Relaxed structures from a DFT study of Li on Ga's site next to Zn on Ga's site in GaN (P63mc)

They can include metastable forms and reference structures, such as a clean host or a free molecule. Learned potentials proposed many of the starting structures, and made any amorphous part.

A periodic cell (Ga148LiN150Zn, charge -1, net moment 2 μB), relaxed in DD-r2SCAN (18.4% exact exchange):
300
Lattice="15.8551 0 0 -7.9275 13.7309 0 0 0 15.4707" pbc="T T T"
Ga 9.51 1.831 0
Ga 3.216 1.853 0.002
Ga -3.173 7.326 0
Ga 3.173 7.327 0.001
Ga 6.343 7.322 0.001
Ga 1.585 10.069 -0.001
Ga 4.754 10.065 0.001
Ga -6.339 12.765 0.002
N 6.347 1.831 1.945
N 9.513 1.831 1.946
N 12.683 1.829 1.944
N -1.584 4.578 1.944
N 1.59 4.582 1.948
N 4.761 4.58 1.946
N 7.93 4.577 1.945
N 11.1 4.576 1.944
N -3.171 7.322 1.946
N 0 7.324 1.943
N 3.173 7.325 1.948
N 6.344 7.322 1.947
N 9.514 7.321 1.945
N -4.755 10.064 1.945
N -1.585 10.069 1.945
N 1.585 10.069 1.945
N 4.756 10.066 1.948
N 7.927 10.063 1.946
N -3.169 12.814 1.944
N 0 12.815 1.945
N 3.17 12.814 1.943
N 6.34 12.809 1.948
N 0.009 1.826 1.997
N 3.184 1.835 1.953
N -6.339 12.802 1.953
Ga 1.583 0.916 2.569
Ga 4.762 0.914 2.579
Ga 7.929 0.915 2.578
Ga 11.102 0.915 2.575
Ga 14.283 0.917 2.568
Ga 0.005 3.649 2.568
Ga 3.172 3.665 2.577
Ga 6.343 3.661 2.577
Ga 9.515 3.661 2.577
Ga 12.689 3.658 2.572
Ga -1.584 6.404 2.575
Ga 1.586 6.407 2.576
Ga 4.758 6.408 2.579
Ga 7.929 6.407 2.578
Ga 11.1 6.406 2.577
Ga -3.17 9.152 2.578
Ga 0 9.153 2.576
Ga 3.171 9.154 2.579
Ga 6.342 9.153 2.579
Ga 9.514 9.153 2.577
Ga -4.753 11.896 2.579
Ga -1.586 11.9 2.576
Ga 1.586 11.9 2.576
Ga 4.757 11.9 2.576
Ga 7.925 11.898 2.577
N 1.595 0.91 4.526
N 4.761 0.914 4.524
N 7.928 0.915 4.523
N 11.096 0.914 4.521
N 14.265 0.911 4.526
N 0.001 3.667 4.526
N 3.173 3.662 4.523
N 6.343 3.661 4.523
N 9.513 3.662 4.523
N 12.683 3.662 4.52
N -1.586 6.41 4.521
N 1.586 6.411 4.522
N 4.757 6.408 4.524
N 7.928 6.407 4.524
N 11.098 6.407 4.523
N -3.171 9.154 4.523
N -0.001 9.155 4.522
N 3.17 9.154 4.524
N 6.342 9.153 4.524
N 9.514 9.152 4.523
N -4.754 11.897 4.524
N -1.585 11.9 4.522
N 1.584 11.9 4.522
N 4.754 11.897 4.522
N 7.928 11.897 4.523
Ga 0.004 1.828 5.142
Ga 12.685 1.829 5.15
Ga -1.584 4.577 5.15
Ga 3.172 1.829 5.155
Ga 6.342 1.831 5.158
Ga 9.513 1.83 5.155
Ga 1.586 4.578 5.152
Ga 4.757 4.576 5.157
Ga 7.927 4.576 5.157
Ga 11.1 4.576 5.154
Ga -3.171 7.323 5.155
Ga 0 7.323 5.154
Ga 3.171 7.323 5.156
Ga 6.342 7.323 5.158
Ga 9.513 7.323 5.157
Ga -4.757 10.069 5.158
Ga -1.586 10.07 5.157
Ga 1.585 10.07 5.156
Ga 4.756 10.069 5.156
Ga 7.928 10.069 5.157
Ga -6.34 12.815 5.155
Ga -3.171 12.815 5.158
Ga -0.001 12.815 5.157
Ga 3.171 12.815 5.154
Ga 6.342 12.814 5.152
N 0.001 1.83 7.095
N 3.172 1.831 7.099
N 6.341 1.831 7.101
N 9.511 1.831 7.1
N 12.679 1.832 7.096
N -1.589 4.58 7.096
N 1.589 4.581 7.095
N 4.757 4.577 7.1
N 7.927 4.577 7.102
N 11.097 4.578 7.099
N -3.173 7.325 7.1
N -0.001 7.325 7.099
N 3.171 7.324 7.1
N 6.342 7.323 7.101
N 9.512 7.323 7.102
N -4.758 10.07 7.101
N -1.587 10.07 7.101
N 1.584 10.07 7.101
N 4.756 10.068 7.1
N 7.927 10.068 7.1
N -6.342 12.814 7.099
N -3.172 12.816 7.1
N -0.002 12.816 7.101
N 3.169 12.815 7.099
N 6.34 12.811 7.095
Ga 1.589 0.913 7.737
Ga 4.753 0.916 7.741
Ga 7.924 0.916 7.736
Ga 11.096 0.915 7.732
Ga 14.267 0.912 7.717
Ga 0.001 3.665 7.717
Ga 3.171 3.659 7.737
Ga 6.34 3.661 7.738
Ga 9.512 3.662 7.735
Ga 12.683 3.662 7.729
Ga -1.586 6.41 7.732
Ga 1.586 6.409 7.733
Ga 4.756 6.407 7.736
Ga 7.927 6.408 7.737
Ga 11.098 6.408 7.735
Ga -3.173 9.156 7.736
Ga -0.002 9.155 7.736
Ga 3.17 9.154 7.735
Ga 6.343 9.154 7.736
Ga 9.512 9.156 7.738
Ga -4.759 11.902 7.741
Ga -1.589 11.902 7.738
Ga 1.583 11.901 7.736
Ga 4.756 11.899 7.733
Ga 7.929 11.901 7.737
N 1.586 0.915 9.682
N 4.753 0.915 9.677
N 7.925 0.916 9.679
N 11.094 0.914 9.675
N 14.26 0.91 9.66
N 0 3.672 9.66
N 3.17 3.665 9.672
N 6.34 3.662 9.681
N 9.512 3.662 9.679
N 12.682 3.662 9.673
N -1.587 6.412 9.675
N 1.584 6.413 9.676
N 4.756 6.409 9.678
N 7.927 6.408 9.68
N 11.098 6.408 9.679
N -3.173 9.156 9.679
N -0.002 9.156 9.68
N 3.168 9.155 9.678
N 6.34 9.153 9.678
N 9.512 9.155 9.681
N -4.758 11.903 9.677
N -1.588 11.901 9.68
N 1.583 11.901 9.68
N 4.751 11.898 9.676
N 7.924 11.899 9.672
Ga 0.002 1.829 10.249
Ga 6.334 1.829 10.32
Ga 9.509 1.83 10.313
Ga 12.682 1.83 10.303
Ga -1.586 4.579 10.303
Ga 1.591 4.578 10.308
Ga 4.751 4.576 10.32
Ga 7.924 4.576 10.316
Ga 11.098 4.577 10.313
Ga -3.173 7.326 10.313
Ga 0 7.324 10.314
Ga 3.171 7.324 10.313
Ga 6.341 7.324 10.315
Ga 9.512 7.326 10.316
Ga -4.759 10.077 10.32
Ga -1.589 10.072 10.315
Ga 1.584 10.07 10.314
Ga 4.756 10.069 10.313
Ga 7.926 10.074 10.32
Ga -3.179 12.82 10.32
Ga -0.004 12.817 10.315
Ga 3.17 12.815 10.314
Ga 6.343 12.81 10.308
Ga 3.17 1.835 10.36
Ga -6.347 12.814 10.36
N 12.669 1.834 12.243
N -0.205 1.949 12.178
N -1.596 4.588 12.243
N 1.597 4.594 12.247
N 6.333 12.796 12.247
N 6.354 1.83 12.26
N 9.512 1.831 12.256
N 3.213 1.876 12.255
N 4.765 4.597 12.26
N 7.929 4.578 12.259
N 11.099 4.577 12.257
N -3.172 7.323 12.256
N 0 7.326 12.258
N 3.174 7.33 12.256
N 6.343 7.323 12.258
N 9.513 7.321 12.259
N -4.75 10.059 12.26
N -1.585 10.071 12.259
N 1.584 10.07 12.258
N 4.752 10.063 12.256
N 7.915 10.051 12.26
N -6.36 12.756 12.255
N -3.173 12.817 12.261
N -0.001 12.814 12.259
N 3.168 12.813 12.258
Li 1.665 0.869 12.834
Ga 4.727 0.932 12.881
Ga 7.924 0.916 12.892
Ga 11.089 0.913 12.895
Ga 14.215 0.868 12.921
Ga 3.177 3.645 12.887
Ga 0.014 3.733 12.921
Ga 6.337 3.66 12.888
Ga 9.512 3.661 12.891
Ga 12.685 3.661 12.892
Ga -1.588 6.417 12.895
Ga 1.593 6.415 12.895
Ga 4.758 6.411 12.893
Ga 7.927 6.408 12.891
Ga 11.098 6.408 12.891
Ga -3.173 9.156 12.892
Ga -0.002 9.157 12.893
Ga 3.169 9.155 12.893
Ga 6.339 9.15 12.893
Ga 9.511 9.159 12.888
Ga -4.786 11.917 12.881
Ga -1.596 11.906 12.892
Ga 1.582 11.9 12.893
Ga 4.754 11.89 12.895
Ga 7.945 11.903 12.887
N 4.777 0.915 14.836
N 7.93 0.914 14.837
N 11.081 0.914 14.836
N 14.194 0.869 14.814
N 3.179 3.676 14.841
N 6.345 3.664 14.837
N 9.513 3.662 14.837
N 12.684 3.662 14.834
N 0.002 3.75 14.814
N -1.594 6.423 14.836
N 1.595 6.424 14.838
N 4.759 6.414 14.839
N 7.928 6.407 14.837
N 11.098 6.407 14.837
N 6.337 9.148 14.839
N 9.512 9.15 14.837
N -3.169 9.152 14.837
N 0 9.157 14.837
N 3.169 9.155 14.838
N -4.746 11.883 14.836
N -1.585 11.9 14.838
N 1.583 11.899 14.837
N 4.747 11.883 14.838
N 7.919 11.885 14.841
N 1.635 0.887 15.008
Zn -0.05 1.859 15.447
Ga 6.349 1.831 15.466
Ga 12.683 1.822 15.466
Ga -1.579 4.582 15.466
Ga 1.583 4.581 15.469
Ga 4.759 4.584 15.468
Ga 7.928 4.577 15.469
Ga 11.102 4.575 15.468
Ga 0.001 7.322 15.466
Ga 9.513 7.322 15.469
Ga -4.754 10.063 15.466
Ga -1.586 10.07 15.469
Ga 7.923 10.063 15.468
Ga -3.174 12.817 15.464
Ga -0.002 12.815 15.469
Ga 3.172 12.814 15.466
Ga 6.337 12.815 15.469

A periodic cell (Ga148LiN150Zn, charge -2, net moment 1 μB), relaxed in DD-r2SCAN (18.4% exact exchange):
300
Lattice="15.8551 0 0 -7.9275 13.7309 0 0 0 15.4707" pbc="T T T"
Ga 6.346 1.833 -0.001
Ga 9.514 1.831 -0.001
Li -0.119 1.899 0
Ga 3.2 1.863 0.026
Ga -3.171 7.322 -0.001
Ga 3.169 7.325 0
Ga 6.341 7.323 0
Ga -4.757 10.064 -0.001
Ga 4.753 10.07 0
Ga -6.356 12.774 0.026
N 6.347 1.832 1.947
N 9.512 1.831 1.947
N 12.682 1.829 1.94
N -1.585 4.579 1.94
N 1.592 4.584 1.944
N 4.761 4.581 1.947
N 7.929 4.578 1.946
N 11.098 4.577 1.943
N -3.172 7.324 1.947
N 0 7.326 1.942
N 3.173 7.326 1.948
N 6.343 7.322 1.947
N 9.513 7.321 1.946
N -4.755 10.064 1.947
N -1.586 10.07 1.946
N 1.584 10.07 1.945
N 4.754 10.065 1.948
N 7.926 10.063 1.947
N -3.171 12.815 1.947
N -0.001 12.816 1.946
N 3.169 12.814 1.942
N 6.339 12.805 1.944
N 0.016 1.821 1.999
N 3.187 1.838 1.964
N -6.341 12.797 1.964
Ga 14.305 0.929 2.541
Ga 0.006 3.624 2.541
Ga 1.565 0.927 2.557
Ga 4.758 0.917 2.582
Ga 7.93 0.916 2.577
Ga 11.11 0.918 2.568
Ga 3.165 3.668 2.578
Ga 6.341 3.662 2.577
Ga 9.517 3.661 2.574
Ga 12.695 3.655 2.561
Ga -1.583 6.396 2.568
Ga 1.583 6.401 2.57
Ga 4.755 6.408 2.577
Ga 7.928 6.407 2.578
Ga 11.101 6.404 2.574
Ga -3.171 9.151 2.577
Ga -0.001 9.151 2.574
Ga 3.17 9.154 2.578
Ga 6.341 9.154 2.577
Ga 9.512 9.154 2.577
Ga -4.757 11.898 2.582
Ga -1.587 11.901 2.576
Ga 1.588 11.902 2.574
Ga 4.761 11.905 2.57
Ga 7.919 11.902 2.578
N 1.6 0.906 4.528
N 4.763 0.914 4.527
N 7.928 0.915 4.524
N 11.095 0.914 4.518
N 14.261 0.909 4.519
N 0.001 3.672 4.519
N 3.174 3.664 4.526
N 6.343 3.662 4.524
N 9.512 3.662 4.522
N 12.682 3.662 4.515
N -1.587 6.411 4.518
N 1.586 6.413 4.52
N 4.757 6.409 4.524
N 7.927 6.408 4.524
N 11.097 6.408 4.522
N -3.171 9.153 4.524
N -0.001 9.155 4.522
N 3.169 9.155 4.524
N 6.341 9.152 4.524
N 9.513 9.152 4.524
N -4.752 11.895 4.527
N -1.584 11.899 4.523
N 1.584 11.9 4.522
N 4.752 11.896 4.52
N 7.926 11.896 4.526
Ga 0.001 1.83 5.121
Ga 12.689 1.828 5.143
Ga -1.581 4.574 5.143
Ga 1.58 4.576 5.147
Ga 6.339 12.82 5.147
Ga 3.169 1.829 5.153
Ga 6.343 1.831 5.158
Ga 9.516 1.83 5.153
Ga 4.755 4.577 5.156
Ga 7.928 4.576 5.157
Ga 11.103 4.574 5.151
Ga -3.169 7.321 5.153
Ga -0.001 7.321 5.151
Ga 3.169 7.323 5.155
Ga 6.341 7.323 5.157
Ga 9.514 7.323 5.157
Ga -4.757 10.068 5.158
Ga -1.586 10.069 5.156
Ga 1.584 10.07 5.155
Ga 4.755 10.071 5.155
Ga 7.927 10.071 5.156
Ga -6.342 12.818 5.153
Ga -3.171 12.815 5.157
Ga 0 12.816 5.156
Ga 3.172 12.817 5.151
N -0.001 1.831 7.08
N 3.173 1.832 7.098
N 6.343 1.832 7.101
N 9.511 1.831 7.099
N 12.679 1.833 7.09
N -1.59 4.58 7.09
N 1.587 4.581 7.092
N 4.759 4.579 7.099
N 7.927 4.577 7.102
N 11.096 4.578 7.097
N -3.173 7.324 7.099
N -0.001 7.325 7.097
N 3.171 7.325 7.1
N 6.341 7.323 7.102
N 9.512 7.323 7.102
N -4.758 10.068 7.101
N -1.586 10.07 7.102
N 1.584 10.07 7.101
N 4.755 10.068 7.1
N 7.927 10.066 7.099
N -6.342 12.813 7.098
N -3.17 12.815 7.1
N -0.001 12.816 7.102
N 3.168 12.815 7.097
N 6.339 12.812 7.092
Ga 1.58 0.918 7.733
Ga 4.753 0.917 7.737
Ga 7.927 0.917 7.737
Ga 11.1 0.917 7.732
Ga 14.271 0.917 7.72
Ga -0.001 3.659 7.72
Ga 3.168 3.662 7.731
Ga 6.34 3.662 7.738
Ga 9.514 3.661 7.735
Ga 12.686 3.66 7.728
Ga -1.586 6.405 7.732
Ga 1.584 6.405 7.733
Ga 4.754 6.407 7.737
Ga 7.927 6.408 7.737
Ga 11.099 6.407 7.735
Ga -3.173 9.154 7.737
Ga -0.001 9.153 7.736
Ga 3.17 9.154 7.736
Ga 6.341 9.156 7.737
Ga 9.511 9.156 7.738
Ga -4.76 11.902 7.737
Ga -1.588 11.901 7.739
Ga 1.586 11.902 7.736
Ga 4.757 11.903 7.733
Ga 7.926 11.902 7.731
N 1.58 0.918 9.67
N 4.758 0.914 9.673
N 7.926 0.916 9.679
N 11.093 0.915 9.672
N 14.26 0.913 9.654
N -0.003 3.671 9.654
N 3.17 3.667 9.666
N 6.34 3.662 9.681
N 9.511 3.662 9.678
N 12.681 3.663 9.668
N -1.588 6.412 9.672
N 1.584 6.412 9.674
N 4.755 6.409 9.679
N 7.926 6.408 9.681
N 11.097 6.409 9.678
N -3.173 9.155 9.679
N -0.002 9.155 9.68
N 3.169 9.155 9.679
N 6.34 9.154 9.679
N 9.511 9.155 9.681
N -4.755 11.899 9.673
N -1.587 11.901 9.682
N 1.583 11.901 9.68
N 4.752 11.899 9.674
N 7.922 11.898 9.666
Ga -0.013 1.838 10.321
Ga 3.164 1.834 10.327
Ga 6.335 1.829 10.319
Ga 9.514 1.83 10.316
Ga 12.687 1.83 10.313
Ga -1.583 4.574 10.313
Ga 1.58 4.572 10.312
Ga 4.748 4.575 10.319
Ga 7.925 4.576 10.317
Ga 11.102 4.575 10.315
Ga -3.17 7.323 10.316
Ga -0.002 7.32 10.316
Ga 3.167 7.322 10.316
Ga 6.339 7.325 10.316
Ga 9.513 7.325 10.317
Ga -4.759 10.075 10.319
Ga -1.588 10.07 10.317
Ga 1.584 10.07 10.316
Ga 4.755 10.073 10.316
Ga 7.925 10.077 10.319
Ga -6.348 12.82 10.327
Ga -3.178 12.819 10.318
Ga -0.002 12.817 10.317
Ga 3.173 12.818 10.316
Ga 6.343 12.822 10.312
N 12.66 1.835 12.241
N -0.082 1.878 12.215
N 3.225 1.868 12.234
N -1.602 4.595 12.241
N 1.589 4.583 12.242
N -6.348 12.75 12.234
N 6.339 12.809 12.242
N 6.352 1.831 12.26
N 9.508 1.831 12.257
N 4.762 4.591 12.259
N 7.927 4.578 12.259
N 11.093 4.58 12.256
N -3.174 7.327 12.257
N -0.001 7.325 12.258
N 3.169 7.327 12.257
N 6.34 7.324 12.259
N 9.511 7.323 12.259
N -4.751 10.06 12.26
N -1.586 10.07 12.26
N 1.583 10.07 12.259
N 4.752 10.069 12.257
N 7.918 10.057 12.259
N -3.172 12.816 12.261
N -0.001 12.815 12.26
N 3.168 12.815 12.258
Zn 1.535 0.945 12.863
Ga 4.738 0.928 12.887
Ga 7.927 0.917 12.893
Ga 11.102 0.92 12.897
Ga 14.272 0.927 12.918
Ga -0.009 3.653 12.918
Ga 3.164 3.652 12.886
Ga 6.336 3.661 12.89
Ga 9.514 3.661 12.892
Ga 12.691 3.657 12.887
Ga -1.588 6.402 12.897
Ga 1.583 6.396 12.897
Ga 4.753 6.41 12.893
Ga 7.925 6.409 12.892
Ga 11.099 6.407 12.892
Ga -3.173 9.153 12.893
Ga -0.001 9.151 12.894
Ga 3.17 9.154 12.894
Ga 6.338 9.155 12.893
Ga 9.51 9.159 12.89
Ga -4.777 11.909 12.887
Ga -1.593 11.904 12.894
Ga 1.587 11.902 12.894
Ga 4.765 11.908 12.897
Ga 7.932 11.911 12.886
N 1.766 0.811 14.829
N 4.77 0.918 14.84
N 7.925 0.916 14.839
N 11.076 0.917 14.838
N 14.197 0.867 14.802
N 0.006 3.748 14.802
N 3.179 3.675 14.838
N 6.343 3.665 14.839
N 9.51 3.664 14.837
N 12.68 3.664 14.83
N -1.599 6.426 14.838
N 1.598 6.427 14.838
N 4.759 6.414 14.839
N 7.926 6.408 14.838
N 11.095 6.409 14.837
N 6.338 9.148 14.839
N -3.173 9.155 14.839
N -0.002 9.157 14.838
N 3.169 9.155 14.838
N 9.51 9.151 14.839
N -4.752 11.887 14.84
N -1.588 11.901 14.84
N 1.582 11.9 14.838
N 4.746 11.879 14.838
N 7.919 11.886 14.838
Ga 12.716 1.814 15.451
Ga -1.555 4.558 15.451
Ga 1.555 4.563 15.456
Ga 4.752 4.583 15.468
Ga 7.928 4.577 15.469
Ga 11.109 4.571 15.465
Ga -0.001 7.315 15.461
Ga 9.513 7.322 15.469
Ga -1.587 10.069 15.469
Ga 1.585 10.069 15.468
Ga 7.919 10.07 15.468
Ga -3.179 12.82 15.468
Ga -0.001 12.817 15.469
Ga 3.178 12.82 15.461
Ga 6.339 12.848 15.456

A periodic cell (Ga148LiN150Zn, charge -3), relaxed in DD-r2SCAN (18.4% exact exchange):
300
Lattice="15.8551 0 0 -7.9275 13.7309 0 0 0 15.4707" pbc="T T T"
Ga 9.512 1.831 0
Ga -3.172 7.323 0
Ga 3.17 7.321 -0.001
Ga 6.341 7.324 0
Ga 4.757 10.071 -0.001
N 6.349 1.832 1.948
N 9.509 1.832 1.949
N 12.672 1.832 1.944
N -1.593 4.586 1.944
N 1.59 4.585 1.944
N 4.761 4.581 1.946
N 7.928 4.579 1.947
N 11.095 4.579 1.945
N -3.175 7.326 1.949
N -0.001 7.326 1.943
N 3.173 7.327 1.948
N 6.343 7.322 1.948
N 9.511 7.322 1.947
N -4.755 10.062 1.948
N -1.585 10.069 1.946
N 1.585 10.069 1.946
N 4.754 10.065 1.948
N 7.926 10.063 1.946
N -3.169 12.814 1.943
N 0 12.815 1.946
N 3.168 12.814 1.943
N 6.337 12.807 1.944
N -0.008 1.835 2.044
N 3.19 1.839 1.959
N -6.34 12.795 1.959
Ga 1.558 0.931 2.517
Ga 14.297 0.932 2.543
Ga -0.001 3.629 2.543
Ga 4.749 0.92 2.569
Ga 7.927 0.917 2.576
Ga 11.106 0.919 2.568
Ga 3.163 3.656 2.565
Ga 6.338 3.661 2.573
Ga 9.515 3.662 2.575
Ga 12.694 3.656 2.563
Ga -1.585 6.399 2.568
Ga 1.584 6.397 2.567
Ga 4.755 6.406 2.574
Ga 7.927 6.408 2.577
Ga 11.099 6.406 2.575
Ga -3.173 9.153 2.576
Ga -0.001 9.151 2.573
Ga 3.171 9.153 2.576
Ga 6.343 9.156 2.574
Ga 9.512 9.157 2.573
Ga -4.764 11.904 2.569
Ga -1.591 11.903 2.571
Ga 1.588 11.902 2.573
Ga 4.764 11.906 2.567
Ga 7.928 11.91 2.565
N 1.6 0.907 4.517
N 4.765 0.913 4.523
N 7.928 0.914 4.524
N 11.091 0.914 4.521
N 14.251 0.906 4.527
N -0.001 3.682 4.527
N 3.173 3.666 4.522
N 6.344 3.663 4.523
N 9.511 3.663 4.524
N 12.68 3.664 4.519
N -1.588 6.414 4.521
N 1.587 6.415 4.519
N 4.757 6.41 4.523
N 7.927 6.408 4.525
N 11.096 6.409 4.524
N -3.17 9.154 4.524
N 0 9.156 4.522
N 3.169 9.155 4.525
N 6.34 9.152 4.523
N 9.512 9.152 4.523
N -4.751 11.894 4.523
N -1.583 11.899 4.521
N 1.584 11.899 4.522
N 4.75 11.895 4.519
N 7.924 11.895 4.522
Ga 0.002 1.829 5.103
Ga 3.164 1.826 5.14
Ga 12.687 1.828 5.146
Ga -1.582 4.576 5.146
Ga 1.581 4.576 5.145
Ga -6.342 12.823 5.14
Ga -3.173 12.816 5.15
Ga 6.34 12.819 5.145
Ga 6.34 1.83 5.153
Ga 9.514 1.83 5.154
Ga 4.752 4.575 5.152
Ga 7.926 4.576 5.156
Ga 11.102 4.575 5.152
Ga -3.17 7.323 5.154
Ga 0 7.321 5.151
Ga 3.169 7.322 5.154
Ga 6.34 7.324 5.156
Ga 9.513 7.324 5.156
Ga -4.757 10.071 5.153
Ga -1.586 10.07 5.155
Ga 1.584 10.07 5.155
Ga 4.756 10.071 5.154
Ga 7.927 10.074 5.152
Ga -0.001 12.815 5.155
Ga 3.172 12.817 5.151
N -0.001 1.831 7.071
N 3.174 1.832 7.089
N 6.344 1.832 7.098
N 9.511 1.831 7.1
N 12.677 1.833 7.093
N -1.591 4.581 7.093
N 1.588 4.582 7.091
N 4.76 4.579 7.097
N 7.927 4.578 7.102
N 11.095 4.579 7.099
N -3.173 7.324 7.1
N -0.001 7.325 7.098
N 3.171 7.325 7.1
N 6.342 7.323 7.102
N 9.512 7.323 7.102
N -4.757 10.066 7.098
N -1.586 10.07 7.101
N 1.584 10.07 7.102
N 4.755 10.068 7.1
N 7.927 10.065 7.097
N -6.342 12.812 7.089
N -3.169 12.814 7.094
N 0 12.815 7.101
N 3.169 12.815 7.098
N 6.338 12.81 7.091
Ga 1.58 0.918 7.725
Ga 4.751 0.916 7.731
Ga 7.926 0.917 7.737
Ga 11.101 0.917 7.734
Ga 14.275 0.918 7.717
Ga 0 3.655 7.717
Ga 3.168 3.659 7.728
Ga 6.339 3.661 7.737
Ga 9.513 3.661 7.736
Ga 12.686 3.66 7.732
Ga -1.586 6.404 7.734
Ga 1.584 6.404 7.735
Ga 4.755 6.406 7.737
Ga 7.926 6.408 7.738
Ga 11.099 6.407 7.736
Ga -3.173 9.155 7.737
Ga -0.001 9.152 7.738
Ga 3.171 9.153 7.737
Ga 6.343 9.156 7.737
Ga 9.512 9.157 7.737
Ga -4.76 11.904 7.731
Ga -1.589 11.902 7.738
Ga 1.586 11.902 7.738
Ga 4.759 11.903 7.735
Ga 7.928 11.904 7.728
N 1.583 0.916 9.659
N 4.761 0.912 9.665
N 7.927 0.915 9.679
N 11.095 0.914 9.674
N 14.263 0.913 9.651
N -0.001 3.668 9.651
N 3.171 3.667 9.66
N 6.341 3.662 9.679
N 9.512 3.662 9.679
N 12.682 3.663 9.67
N -1.587 6.411 9.674
N 1.584 6.411 9.675
N 4.756 6.409 9.678
N 7.927 6.408 9.681
N 11.097 6.408 9.679
N -3.171 9.154 9.679
N -0.001 9.154 9.681
N 3.17 9.154 9.68
N 6.341 9.153 9.678
N 9.512 9.155 9.679
N -4.751 11.898 9.665
N -1.585 11.899 9.68
N 1.585 11.9 9.681
N 4.753 11.899 9.675
N 7.922 11.897 9.66
Ga -0.004 1.833 10.331
Ga 3.164 1.83 10.328
Ga 6.333 1.827 10.321
Ga 9.515 1.829 10.319
Ga 12.693 1.828 10.317
Ga -1.579 4.57 10.317
Ga 1.581 4.567 10.314
Ga 4.746 4.572 10.321
Ga 7.925 4.575 10.318
Ga 11.104 4.574 10.318
Ga -3.169 7.322 10.319
Ga -0.001 7.318 10.319
Ga 3.167 7.32 10.319
Ga 6.339 7.325 10.318
Ga 9.513 7.326 10.318
Ga -4.758 10.079 10.321
Ga -1.588 10.07 10.319
Ga 1.585 10.069 10.318
Ga 4.757 10.074 10.319
Ga 7.927 10.081 10.321
Ga -6.345 12.822 10.328
Ga -3.179 12.82 10.319
Ga -0.002 12.817 10.319
Ga 3.175 12.818 10.319
Ga 6.348 12.824 10.314
N 12.663 1.835 12.242
N -0.072 1.872 12.214
N 3.236 1.871 12.219
N -1.6 4.593 12.242
N 1.59 4.58 12.241
N -6.344 12.739 12.219
N 6.341 12.809 12.241
N 6.357 1.83 12.258
N 9.511 1.83 12.258
N 4.764 4.592 12.258
N 7.928 4.578 12.26
N 11.093 4.58 12.258
N -3.172 7.325 12.258
N 0 7.324 12.26
N 3.169 7.326 12.259
N 6.341 7.324 12.26
N 9.512 7.322 12.26
N -4.748 10.057 12.258
N -1.584 10.069 12.261
N 1.585 10.07 12.26
N 4.753 10.069 12.259
N 7.918 10.055 12.258
N -3.17 12.815 12.257
N 0.001 12.814 12.261
N 3.17 12.815 12.26
Ga 4.732 0.929 12.895
Ga 7.927 0.918 12.896
Ga 11.108 0.921 12.901
Ga 14.29 0.931 12.927
Ga -0.003 3.636 12.927
Ga 3.163 3.642 12.89
Ga 6.334 3.658 12.891
Ga 9.515 3.66 12.894
Ga 12.695 3.655 12.89
Ga -1.586 6.396 12.901
Ga 1.584 6.388 12.9
Ga 4.754 6.407 12.895
Ga 7.926 6.408 12.893
Ga 11.1 6.407 12.894
Ga 0 9.149 12.897
Ga -3.173 9.152 12.896
Ga 3.172 9.153 12.896
Ga 6.341 9.156 12.895
Ga 9.512 9.162 12.891
Ga -4.781 11.914 12.895
Ga -1.595 11.905 12.896
Ga 1.589 11.902 12.897
Ga 4.772 11.911 12.9
Ga 7.94 11.916 12.89
Zn 1.561 0.929 12.953
N 4.783 0.919 14.838
N 7.929 0.916 14.841
N 11.073 0.919 14.841
N 14.182 0.869 14.803
N 3.18 3.668 14.835
N 6.346 3.666 14.838
N 9.509 3.665 14.839
N 12.675 3.667 14.832
N -0.004 3.761 14.803
N -1.602 6.428 14.841
N 1.599 6.425 14.84
N 4.761 6.411 14.841
N 7.927 6.408 14.838
N 11.093 6.409 14.839
N 6.341 9.148 14.841
N 9.511 9.148 14.838
N -3.171 9.152 14.841
N 0 9.155 14.84
N 3.171 9.153 14.84
N -4.747 11.875 14.838
N -1.584 11.899 14.84
N 1.584 11.899 14.84
N 4.748 11.879 14.84
N 7.926 11.888 14.835
N 1.642 0.883 14.897
Li 0.006 1.827 15.453
Ga 3.124 1.808 15.455
Ga 6.337 1.83 15.467
Ga 12.719 1.816 15.453
Ga 1.556 4.545 15.451
Ga -1.555 4.554 15.453
Ga 4.743 4.569 15.465
Ga 7.925 4.577 15.469
Ga 11.108 4.571 15.466
Ga 0 7.309 15.461
Ga 9.512 7.325 15.469
Ga -4.758 10.073 15.467
Ga -1.588 10.07 15.467
Ga 1.586 10.069 15.468
Ga 7.927 10.084 15.465
Ga -3.189 12.826 15.457
Ga -0.002 12.817 15.467
Ga 3.183 12.822 15.461
Ga -6.346 12.867 15.455
Ga 6.355 12.856 15.451
